Calculated properties

r2SCAN+rVV10 predicts that the band of the Hf-Cl stretch of Cl bonded to Hf (mixed with the skeletal bend at Ge bonded to four O; the lower in wavenumber of 2 such; one mode per cell) at the reacting site after the step Ge-O-H* + HfCl4 → Ge-O-HfCl3* + HCl (earlier: GeCl4 binds at O-H and loses Cl as HCl, then H2O replaces the grafted group's Cl with OH, releasing HCl (three times)) on α-cristobalite SiO2(101) with 4.9 single silanols per nm² (1.6 nm² cell) (remark: the product may have lower forms) has a ⟨d⟩ of the stretching bonds of 2.420 angstrom and a Cartesian interatomic force constant along the bond of 8.5 eV/Å².